Simulation summary

Calculations on orthorhombic SrAgAl2Si [Imm2, no. 44] with DFT-PBEsol yield a volume of 20.2 Å³ per atom.